DFT results

Q: What does PBEsol+DMFT give for Ba₂TiMnSe₆ [#164] (remark: not the ground state)?
A: The calculated band gap is 0.00 eV.

Q: What does r2SCAN meta-GGA give for AlBiO₄ [#152]?
A: The calculated band gap is 1.76 eV.